* hexagonal NbCuZn [P-6m2]: PET-MAD-S 1.6 (machine-learned potential) (remark: without LO-TO splitting) highest phonon wavenumber at q = 0 (without LO–TO splitting) 239 cm-1
* Ti5Pd [Cmmm]: r²SCAN (remark: without LO-TO splitting) highest phonon wavenumber at q = 0 (without LO–TO splitting) 277 cm-1
* CaZnGe [P4/nmm]: vdW-DF-cx (remark: without LO-TO splitting) highest phonon wavenumber at q = 0 (without LO–TO splitting) 209 cm-1
* monoclinic Rh10SnPb [C2/m], -2% uniaxial strain along [100]: PET-OMat-S (machine-learned potential) (remark: without LO-TO splitting) highest phonon wavenumber at q = 0 (without LO–TO splitting) 219 cm-1
* orthorhombic In3Al2P3As2 [Imm2]: r²SCAN (remark: without LO-TO splitting) highest phonon wavenumber at q = 0 (without LO–TO splitting) 416 cm-1
* tetragonal La2Zn2AsSbO2 [P4mm], +1.6% biaxial strain in the (001) plane: PBEsol (remark: without LO-TO splitting) highest phonon wavenumber at q = 0 (without LO–TO splitting) 386 cm-1
* gamma-MgH2 [Pbcn], started as Pca21: PET-OMAD-S (machine-learned potential) (remark: without LO-TO splitting) highest phonon wavenumber at q = 0 (without LO–TO splitting) 1455 cm-1
* orthorhombic BaSeBr [Immm]: PET-OMAD-S+D3(BJ) (machine-learned potential) (remark: without LO-TO splitting) highest phonon wavenumber at q = 0 (without LO–TO splitting) 268 cm-1
* monoclinic ZnHfSiO5 [C2/c]: r²SCAN (remark: without LO-TO splitting) highest phonon wavenumber at q = 0 (without LO–TO splitting) 1009 cm-1
* tetragonal FeMn4 [I4/m]: MEAM (force field) (remark: not the ground state; without LO-TO splitting) highest phonon wavenumber at q = 0 (without LO–TO splitting) 206 cm-1
* hexagonal Zr2Se [P6_3/mmc], +1% biaxial strain in the (11-20) plane: PBEsol (remark: without LO-TO splitting) highest phonon wavenumber at q = 0 (without LO–TO splitting) 239 cm-1
* TiAu3 [Pm-3m]: EAM (force field) (remark: without LO-TO splitting) highest phonon wavenumber at q = 0 (without LO–TO splitting) 189 cm-1
* tetragonal TiNb2CN2 [I4mm]: PET-OMAD-S (machine-learned potential) (remark: without LO-TO splitting) highest phonon wavenumber at q = 0 (without LO–TO splitting) 649 cm-1
* trigonal K2Mg2Si2O7 [P-31m], at 4.5 GPa: PBEsol (remark: without LO-TO splitting) highest phonon wavenumber at q = 0 (without LO–TO splitting) 952 cm-1
* Tl2SeI4 [I4/mmm]: PBEsol (remark: without LO-TO splitting) highest phonon wavenumber at q = 0 (without LO–TO splitting) 151 cm-1
* orthorhombic CaAg [Cmcm]: PBEsol (remark: without LO-TO splitting) highest phonon wavenumber at q = 0 (without LO–TO splitting) 180 cm-1
* orthorhombic AlB2P2As [Imm2], at 7.5 GPa: PBEsol (remark: without LO-TO splitting) highest phonon wavenumber at q = 0 (without LO–TO splitting) 726 cm-1
* monoclinic ordered Mg0.6Zn0.4O [C2/m], +1.5% biaxial strain in the (010) plane, other dimensions held: MACE-MPA-0 (machine-learned potential) (remark: without LO-TO splitting) highest phonon wavenumber at q = 0 (without LO–TO splitting) 507 cm-1
* monoclinic Zn6S5Te [Cm], +2% uniaxial strain along [010], other dimensions held: Stillinger-Weber (force field) (remark: without LO-TO splitting) highest phonon wavenumber at q = 0 (without LO–TO splitting) 447 cm-1
* orthorhombic InAlAsBi [Pmmn]: PET-OMAD-S (machine-learned potential) (remark: without LO-TO splitting) highest phonon wavenumber at q = 0 (without LO–TO splitting) 254 cm-1
* monoclinic YPb2SbO6 [C2/m]: PBEsol (remark: without LO-TO splitting) highest phonon wavenumber at q = 0 (without LO–TO splitting) 718 cm-1
* monoclinic HfReSn2S8 [C2/m]: HSE06 (remark: without LO-TO splitting) highest phonon wavenumber at q = 0 (without LO–TO splitting) 366 cm-1
* LaRu2GeP [I4mm], +1% biaxial strain in the (001) plane: SevenNet-0 (machine-learned potential) (remark: without LO-TO splitting) highest phonon wavenumber at q = 0 (without LO–TO splitting) 336 cm-1
* monoclinic HfNb2TiC4 [P2/m]: PET-OMat-S (machine-learned potential) (remark: without LO-TO splitting) highest phonon wavenumber at q = 0 (without LO–TO splitting) 717 cm-1
* tetragonal CsF2 [I4/mmm], +3.6% shear strain between [110] and [001]: PET-OMAD-S (machine-learned potential) (remark: doubtful: the differences between the cells may be largely numerical noise or rounding; without LO-TO splitting) highest phonon wavenumber at q = 0 (without LO–TO splitting) 369 cm-1
* ScCuCoGa [F-43m]: SevenNet-0 (machine-learned potential) (remark: without LO-TO splitting) highest phonon wavenumber at q = 0 (without LO–TO splitting) 216 cm-1
* orthorhombic Mn2InP2 [Cmmm], on the lattice of Mn2InB2: r²SCAN (remark: without LO-TO splitting) highest phonon wavenumber at q = 0 (without LO–TO splitting) 676 cm-1
* cubic Rh2ZnAl [Fm-3m], -1% uniaxial strain along [001]: LDA (remark: without LO-TO splitting) highest phonon wavenumber at q = 0 (without LO–TO splitting) 326 cm-1
* cubic Mn2CrSn [F-43m]: HSE06 (remark: without LO-TO splitting) highest phonon wavenumber at q = 0 (without LO–TO splitting) 196 cm-1
* cubic IrCo7 [Fm-3m], on the lattice of IrRh7: PBEsol (remark: without LO-TO splitting) highest phonon wavenumber at q = 0 (without LO–TO splitting) 113 cm-1
* cubic antiperovskite Ca3SnO, +0.75% biaxial strain in the (110) plane: optPBE-vdW (remark: without LO-TO splitting) highest phonon wavenumber at q = 0 (without LO–TO splitting) 289 cm-1
* ZnCd4SSe4 [Imm2]: Stillinger-Weber (force field) (remark: without LO-TO splitting) highest phonon wavenumber at q = 0 (without LO–TO splitting) 411 cm-1